DFT results

Calculations on RbSnSb in P3m1 with r2SCAN yield a calculated band gap E$_g$ of 0.4 eV.

Calculations on MgGa in Pm$\bar{3}$m with HISS yield a calculated band gap E$_g$ of 0.0 eV.

Calculations on SrTiSb in I4/mmm with revTPSS (remark: doubtful: it includes the strain energy of another functional's geometry) yield a ΔE$_f$ of -0.6 eV per atom.

With r2SCAN, we obtain for LiYSeTe in R3m an a-axis length of 4.199 Å, a c-axis length of 20.34 Å, a crystallographic density D$_x$ of 4.849 g/cm^3 and a ⟨d$_{NN}$⟩ of 2.913 Å.